Computed values

r²SCAN+rVV10 run on H:Si(111) surface, reaction BCl3(g) + H* → BCl2* + HCl(g) (exchange with a surface group; the two bonds swap partners) at a surface Si atom, A_cell = 1.15 nm² finished: zero-point correction to the barrier height measured from the adsorbed reactants = -0.07 eV, ZPE(TS) − ZPE(separated reactants) = -0.06 eV, ΔE_ZPE for reactant adsorption before reaction = 0.01 eV, ΔZPVE from isolated reactants to isolated products = -0.05 eV
r²SCAN+rVV10 run on otherwise H-terminated 4H-SiC(0001̄) with bilayer steps, reaction SiH2(g) + CH3* → CH2(SiH3)* (insertion in a surface bond) at a surface Si atom at a step's edge, H on an adjacent Si, 2.62 nm² surface cell finished: ΔZPE‡ (transition state minus adsorbed state) = -0.06 eV